Calculated properties

* regular near-interface Si-N bond for nitrided SiO$_{2}$ on polar-face 4H-SiC, 0.3 Å into the amorphous SiO2 from interface 1, the Si face, (0001), of 4H-SiC against nitrided SiO2, total charge 0, reaction: among the atoms of Si-N + HCl, a step that breaks Si-C and Cl-H and forms Si-Cl, Si-C and N-H: r²SCAN+rVV10 (remark: one path at one site in one model; the reactants have a lower arrangement; not checked against measurements) ΔE$_{rxn}$ -1.57 eV
* As–As bonded As dangling bond with two further Ga back-bonds, close to the Al$_{2}$O$_{3}$-on-As-terminated GaAs(001) interface, 1.6 Å into the GaAs from interface 2, the lower As-terminated (001) face of GaAs against Al2O3, total charge 0, reaction: As-H + H2O → As-OH + H2: r2SCAN (remark: one path at one site in one model; an end point may not be fully relaxed; the path dips below its start; not checked against measurements) ΔE$_{rxn}$ 0.46 eV